- α-cristobalite SiO2(101) with 4.9 single silanols per nm², band of the bend of OH bonded to Si (the lower in wavenumber of 2 such; one mode per cell) at the reacting site after the step O-HfCl3* + H2O → O-HfCl2(OH)* + HCl (earlier: HfCl4 binds at O-H and loses Cl as HCl), 1.6 nm² cell: r²SCAN+rVV10 (remark: such values missed their lab check in r2SCAN+rVV10; the product may have lower forms; less sure, as it couples to atoms that were held) harmonic frequency 876 cm-1, harmonic band position after H → D exchange 642 cm-1
- Si(100)-(2×1), with one NH2 and one H on each dimer, and every NH2 on the same side of the row, band of the Si-H stretch of SiH bonded to three Si (one mode per cell) at the reacting site before the step N-H* + SiMe3(NMe2) → N-SiMe3* + HNMe2, 1.2 nm² cell: r²SCAN+rVV10 harmonic frequency 2124 cm-1, anharmonic frequency (Morse estimate) 2042 cm-1, harmonic band position after H → D exchange 1527 cm-1